Calculated properties

Crystal; Space group; Case; Functional; Result
ruthenium; P63/mmc, no. 194; ordered alloy with Zn substituting for 1 of 16 Ru atoms, neutral Ru15Zn cell of symmetry P-6m2; DFT-r2SCAN; "mean a-axis lattice parameter in terms of the host cell 2.705 Å; average lattice parameter c referred to the host unit cell 4.267 Å"
Cu; Fm-3m; ordered alloy with Ga on 1 of 16 Cu sites, neutral Cu15Ga cell of symmetry Im-3m; RPBE; mean a-axis lattice parameter in terms of the host cell 3.692 Å